Computed values

Se_Te[0] in Cd3 Se3 Te1 Zn1 in R3m, rhombohedral (supercell size: 32 atoms) was studied in HSE06, where its average displacement of first-nearest-neighbor atoms away from the defect site equals -0.129 angstrom and its displacement d_max of the most displaced host atom equals 0.138 angstrom.
Within r2SCAN, V_Co[0] (next to 12 Co) in Co7 Cr1 in Fm-3m, cubic (supercell size: 32 atoms) is found to have an average displacement of first-nearest-neighbor atoms away from the defect site of -0.025 angstrom and a displacement d_max of the most displaced host atom of 0.025 angstrom.